| compound | case | method | remark | result |
|---|---|---|---|---|
| amorphous mixed oxide of indium, gallium and zinc in the atomic proportions 2:1:1 | Ga atom (bonded to 4 O; 3.32 Å from the defect) at an O vacancy (charge 0; the missing O was bonded to 3 In and 1 Zn; nearest metals In at 1.8 Å, In at 2.0 Å, Zn at 2.1 Å, In at 2.6 Å and Ga at 3.3 Å) | LAK on r²SCAN geometries | such values missed their lab check; a learned potential made the glass; the sign means little, as η is near 1 | ⁷¹Ga C_Q 10.2 MHz |
| InGaZnO4 (amorphous, low density, 5.24 g/cm³) | Ga atom (bonded to 5 O; 3.91 Å from the defect) at interstitial H (charge +1; as a hydroxyl; nearest metals Ga at 2.5 Å, Zn at 2.5 Å, Zn at 2.9 Å, In at 3.1 Å and In at 3.4 Å) | HSE06 on r²SCAN geometries | such values missed their lab check; a learned potential made the glass; the sign means little, as η is near 1 | ⁷¹Ga C_Q -12.5 MHz |
| amorphous mixed oxide of indium, gallium and zinc in the atomic proportions 1:3:2 | Ga atom (bonded to 4 O at 1.81 to 1.89 Å) (the lower in coupling of 2 such), defect-free, quenched sample 4 | r²SCAN with semicore states | such values missed their lab check; a learned potential made the glass; the sign means little, as η is near 1 | ⁷¹Ga C_Q 15.0 MHz |
| amorphous Ga-Zn oxide (Ga:Zn = 1:1) | Ga atom (bonded to 4 O; 3.28 Å from the defect) at interstitial H (charge -1; as H on metal; nearest metals Zn at 1.7 Å, Zn at 1.9 Å, Ga at 2.4 Å, Ga at 3.2 Å and Zn at 3.3 Å) | DFT-r2SCAN | such values missed their lab check; a learned potential made the glass; usually not the lowest form at this charge | ⁷¹Ga C_Q 17.7 MHz; electric-field-gradient (EFG) asymmetry η 0.18 |
| amorphous mixed oxide of indium, gallium and zinc in the atomic proportions 1:1:2 | Ga atom (bonded to 4 O; 2.46 Å from the defect) at an O vacancy (charge +2; the missing O was bonded to 2 In and 1 Ga; nearest metals In at 2.2 Å, Ga at 2.5 Å, In at 2.5 Å, Zn at 3.4 Å and In at 3.9 Å) | HSE06 on r²SCAN geometries | such values missed their lab check; a learned potential made the glass; includes a lasting rearrangement of the glass | ⁷¹Ga C_Q -22.6 MHz |
| amorphous In-Ga-O with In:Ga = 1:2 | Ga atom (bonded to 4 O at 1.81 to 1.86 Å), defect-free, quenched sample 2 | HSE06 on r²SCAN geometries | such values missed their lab check; a learned potential made the glass | ⁷¹Ga C_Q 11.9 MHz |
| amorphous In-Ga-O with In:Ga = 2:1 | Ga atom (bonded to 4 O; 3.44 Å from the defect) at an O vacancy holding one H (charge -1; as H on metal; the missing O was bonded to 2 In and 1 Ga; nearest metals In at 1.4 Å, In at 1.9 Å, Ga at 2.2 Å, In at 3.4 Å and In at 3.4 Å) | DFT-r2SCAN | such values missed their lab check; a learned potential made the glass; metals trap two of the electrons, and in HSE06 such forms are almost never as stable as charge +1 | ⁷¹Ga C_Q -13.9 MHz; electric-field-gradient (EFG) asymmetry η 0.65 |
| amorphous In-Ga-Zn oxide (In:Ga:Zn = 2:1:3) | Ga atom (bonded to 4 O at 1.84 to 1.90 Å), defect-free, quenched sample 2 | LAK on r²SCAN geometries | such values missed their lab check; a learned potential made the glass | ⁷¹Ga C_Q -8.1 MHz |
| Ga2O3 in the amorphous phase | Ga atom (bonded to 5 O; to 4 O without the defect; 1.83 Å from the defect) at an O vacancy (charge +2; the missing O was bonded to 3 Ga; nearest metals Ga at 1.8 Å, Ga at 2.2 Å, Ga at 2.4 Å, Ga at 2.4 Å and Ga at 3.2 Å) | LAK on r²SCAN geometries | such values missed their lab check; a learned potential made the glass; includes a lasting rearrangement of the glass | ⁷¹Ga C_Q -6.2 MHz |
| amorphous In-Ga oxide (In:Ga = 1:5) | Ga atom (bonded to 4 O; 3.40 Å from the defect) at an O vacancy (charge 0; the missing O was bonded to 1 In and 2 Ga; nearest metals In at 1.5 Å, Ga at 1.8 Å, Ga at 2.5 Å, Ga at 3.4 Å and Ga at 3.7 Å) | DFT-r2SCAN | such values missed their lab check; a learned potential made the glass | ⁷¹Ga C_Q 16.8 MHz; electric-field-gradient (EFG) asymmetry η 0.19 |
| amorphous mixed oxide of indium, gallium and zinc in the atomic proportions 2:3:1 | Ga atom (bonded to 4 O; 3.88 Å from the defect) at interstitial H (charge -1; as a hydroxyl; nearest metals Zn at 2.5 Å, Ga at 2.5 Å, Ga at 2.6 Å, Ga at 2.8 Å and Ga at 3.2 Å) | DFT-r2SCAN | such values missed their lab check; a learned potential made the glass; metals trap two of the electrons, and in HSE06 such forms are almost never as stable as charge +1 | ⁷¹Ga C_Q -17.7 MHz; electric-field-gradient (EFG) asymmetry η 0.19 |
| amorphous Ga-Zn-O with Ga:Zn = 2:1 | Ga atom (bonded to 4 O; 3.40 Å from the defect) (the higher in coupling of 2 such) at an O vacancy holding two H (charge 0; as two H on metals; the missing O was bonded to 3 Ga; nearest metals Ga at 1.9 Å, Ga at 2.0 Å, Ga at 2.4 Å, Ga at 3.3 Å and Ga at 3.4 Å) | HSE06 on r²SCAN geometries | such values missed their lab check; a learned potential made the glass | ⁷¹Ga C_Q 11.5 MHz |